According to ωB97M-V/SMD//B3LYP-D4, TS2 for cleavage of the Ga–O bond of the Ga2O3 model cluster GaF2(H2O)-OGa(OH)2(H2O) by HCl in water (3 further explicit waters, etchant at 1 mol/L, its parts already together, a path on which the metal first binds the new group; at this point: Ga-O breaks) has a Wiberg bond index of the Ga–O bond to the leaving group of 0.11. According to r2SCAN+rVV10, the band of the symmetric C-H stretch of CH3 bonded to C (2 modes per cell) at the reacting site after the step ZnEt* → Zn* + Et* (earlier: ZnEt2 dissociates at its bond to Et) on bare Ru(0001) (1.0 nm² cell) (remark: not checked against measurements; the product may have lower forms) has an out-of-plane IR intensity per cell of 38 km/mol.